Computed values

ordered InTe$_{0.375}$Se$_{0.375}$S$_{0.25}$ (Pm), -1% isotropic strain within the (001) plane
functional: HSE06@PBE
calculated smallest direct gap: 1.105 eV

Mg4As2O9 (P-3c1), -1.2% biaxial strain in the (0001) plane
functional: HSE06+D3(BJ)
calculated smallest direct gap: 5.075 eV

YAlN$_{2}$ (P$\bar{4}$m2)
functional: HSE06@PBE
calculated smallest direct gap: 3.649 eV

ordered Hg$_{0.5}$Cd$_{0.5}$S (P6$_{3}$mc)
functional: HSE06@PBE
calculated smallest direct gap: 1.121 eV